Compound & Symmetry & Case & Theory & Result \\
\hline
hexagonal Al2Ni4ZrY & P-6m2 & keeping the ScZrNi4Al2 lattice & SG4 & density of states within about 0.2 eV of the Fermi level 0.708 states/eV per atom \\
trigonal TiZrHfTe6 & P3m1 & - & rev-vdW-DF2 & density of states within about 0.2 eV of the Fermi level 0.388 states/eV per atom \\
tetragonal ZnNiIrNb & I-4m2 & - & r2SCAN & density of states within about 0.2 eV of the Fermi level 0.487 states/eV per atom; mean Fermi velocity 1.920 10⁵ m/s; Drude plasma energy (mean over directions) 1.653 eV; Drude plasma energy (in the basal plane) 1.784 eV; resistivity times mean free path, ρλ (mean over directions) 67.19 10⁻¹⁶ Ω m²; resistivity times mean free path, ρλ (in the basal plane) 69.47 10⁻¹⁶ Ω m² \\
rhombohedral Cu3Ba & R-3m & keeping the BaPt3 lattice & vdW-DF-cx & density of states within about 0.2 eV of the Fermi level 0.459 states/eV per atom \\
rhombohedral ordered In0.8Ga0.2P0.2Sb0.8 & R3m & - & HSE06 & density of states within about 0.2 eV of the Fermi level 0.022 states/eV per atom \\
hexagonal NiRu3 & P-6m2 & - & PBEsol & density of states within about 0.2 eV of the Fermi level 0.959 states/eV per atom; mean Fermi velocity 4.042 10⁵ m/s; shear modulus (Hill average) 161.9 GPa; Young's modulus (Hill average) 413.2 GPa; elastic constant C11 561.2 GPa; elastic constant C12 196.2 GPa \\
Cu4SSeTe2 & P3m1 & +3% biaxial strain in the (10-10) plane & HSE06 & density of states within about 0.2 eV of the Fermi level 0.461 states/eV per atom; energy relative to the unstrained cell -3.195 meV/atom; mean in-plane stress, positive in tension -0.432 GPa \\
cubic rhenium(VI) oxide & Pm-3m & under 12 GPa pressure & HSEsol & density of states within about 0.2 eV of the Fermi level 0.169 states/eV per atom; mean Fermi velocity 11.08 10⁵ m/s \\